Calculated properties

[ωB97X-D3(BJ)] pre-reaction complex of the gas-phase oxidative addition Mo(CH₂CHCHCH₂)₂ + CH₃CH₂I → Mo(CH₂CHCHCH₂)₂(C₂H₅)I, triplet state: ΔS with respect to the free reactants at 298 K and 1 bar = -168.2 J/(mol K), Hirshfeld partial charge summed over the first reactant's atoms = -0.23 e, α minus β electron population on the first reactant's atoms = 1.91
[ωB97X-D3(BJ)] reactant adduct in the vapor-phase protolysis step Ti(CH₃O)Br₃ + CH₃OH → Ti(CH₃O)₂Br₂ + HBr, singlet state: ΔS with respect to the free reactants at 298 K and 1 bar = -163.0 J/(mol K), Hirshfeld partial charge summed over the first reactant's atoms = -0.20 e